DFT results

1. MgS2O6 (space group R3): r²SCAN+D3(BJ) (remark: doubtful) cell length c 16.50 Å